DFT results

ZrSi$_3$O$_8$ [C222, orthorhombic]; r²SCAN (remark: doubtful: it includes the strain energy of another functional's geometry); E$_{form}$: -2.81 eV per atom
rocksalt silver monochloride; PET-OMAD-S (machine-learned potential); E$_{form}$: -0.42 eV per atom [lab value: formation enthalpy -127.1 kJ/mol (298 K)]
InGa$_5$P$_3$Sb$_3$ [Cm, monoclinic]; GGA-PBE (remark: doubtful: it includes the strain energy of another functional's geometry); E$_{form}$: -0.19 eV per atom
Zn$_5$Ga [R32, rhombohedral]; PET-OMat-S (machine-learned potential); E$_{form}$: 0.02 eV per atom
InGa$_7$Te$_3$Se$_5$ [P3m1, trigonal]; rev-vdW-DF2 (remark: doubtful: it includes the strain energy of another functional's geometry); E$_{form}$: -0.44 eV per atom
Ga$_2$NI [P3m1, trigonal]; PET-MAD-S 1.6 (machine-learned potential) (remark: doubtful: it includes the strain energy of another functional's geometry); E$_{form}$: 0.06 eV per atom
Sr2Y2CP2 [P-6m2]; GGA-PBEsol; E$_{form}$: -0.54 eV per atom
Cu$_2$Zn$_3$O$_5$ [R3m, rhombohedral]; PBEsol+D3(BJ) (remark: doubtful: it includes the strain energy of another functional's geometry); E$_{form}$: -1.00 eV per atom